Calculated properties

- Si3C (space group P-4m2), neutral native silicon interstitial (Si_i), 32-site supercell, μ_Si at the Si-rich limit: BLYP (remark: doubtful: it includes the strain energy of another functional's geometry) formation energy E_f 3.23 eV
- PtPdSi (space group I-4m2): r²SCAN electronic density of states near the Fermi level (within about 0.4 eV) 0.379 states/eV per atom
- LiBeIrCu (space group F-43m), platinum atom occupying a copper lattice site (Pt_Cu), 1/8 substitution: r2SCAN+rVV10 electronic density of states near the Fermi level (within about 0.4 eV) 0.281 states/eV per atom
- LuN, (001) film, about 10 Å thick, with Sc for the outermost Lu: GGA-PBE E_vac − E_CBM 3.64 eV